First-principles data

Crystal	Symmetry	System	Functional	Remark	Result
rutile germanium oxide	P4_2/mnm	oxygen divacancy, minimum-energy configuration at every charge state	DD-r²SCAN	not checked against measurements	relaxation volume (charge 0) 1.5 Å³; slope of the formation energy with tensile biaxial strain in the (001) plane (charge 0) -108 meV/%; slope of the formation energy with tensile strain under uniaxial stress along [100] (charge 0) -28 meV/%
reaction FeF2(CO)(g) → FeF2(g) + CO(g)	-	-	CCSD(T)//ωB97X-D3(BJ)	not checked against measurements	bond dissociation energy at 0 K 0.43 eV
the transition state in the aqueous oxidation of the Ge-H bond of Ge(SiH3)3-H (a cluster model of SiGe) by H2O2	-	3 further explicit waters, etchant at 1 mol/L, one-step oxidation; at this point: Ge-O forms, H-O forms, Ge-H breaks, O-O breaks and 4 H transfers	ωB97M-V/SMD//B3LYP-D4	probably too high, as this functional overestimates saddles with a long O-O bond	Ge-H Wiberg bond order (bond to the leaving group) 0.60; intrinsic atomic orbital charge on the central Ge -0.09 e; intrinsic atomic orbital charge on the leaving H 0.07 e; Ge-O Wiberg bond order (forming bond) 0.13
uncovered W(100) substrate	-	one impact of a neutral 8 eV He atom, target at 0 K, bombarded at normal incidence, line of incidence 0.46 Å from W in the surface plane and 1.80 Å from W 1.5 Å beneath it, depth zero at the highest host atom, negative on the vacuum side	r²SCAN molecular dynamics	one trajectory, not a mean	kinetic energy of the slab (at 20.2 fs) 0.47 eV; kinetic energy of the slab (at 23.7 fs) 0.46 eV; kinetic energy of the slab (at 27.2 fs) 0.44 eV; kinetic energy of the slab (at 30.6 fs) 0.41 eV; kinetic energy of the slab (at 71.2 fs) 0.13 eV
YAG (yttrium aluminium garnet)	-	B interstitial	r²SCAN with HSE06 band edges	a lower state may be missing	zero phonon line (hole capture at charge +1) 4.24 eV; relaxation energy (hole capture at charge +1) 2.69 eV; mean phonon energy (hole capture at charge +1) 68 meV; lower bound on the Huang Rhys factor (hole capture at charge +1) 39.6; classical barrier to nonradiative capture (hole capture at charge +1) 0.23 eV; emission width at 300 K (hole capture at charge +1) 1.08 eV
(In, Mo) co-doped anatase TiO2 (2 In_Ti + 1 Mo_Ti in 8 f.u.)	-	most stable of the configurations tested, unstressed, P1 space group	r²SCAN+rVV10	not checked against measurements	mean bond length of Ti 1.939 Å; shortest bond of Ti 1.839 Å; effective coordination number of Ti 5.7; largest displacement of Ti from its ideal site 0.33 Å; mean bond length of In 2.132 Å; shortest bond of In 2.048 Å
unsupported 6-cation-layer HfO2 (101) slab cleaved from the tetragonal P42/nmc phase	-	Miller indices referred to a 3.6 × 3.6 × 5.2 Å cell, clean surfaces, 2 Gd substituting for Hf and 1 O vacancy per 45 Å² cell, dopants in the central layers	r²SCAN on r²SCAN+rVV10 geometries	not checked against measurements; the doped film is only metastable	solution energy (taking up bixbyite Gd2O3 and giving off monoclinic HfO2) -0.220 eV per Gd; magnitude of the change on doping in the vacuum-level step 0.42 eV
CClBr2⁺ + F + 2e⁻ channel in electron ionization of gaseous CFClBr2	-	-	ωB97M-V//ωB97X-D3(BJ)	-	thermochemical threshold energy at 0 K 12.35 eV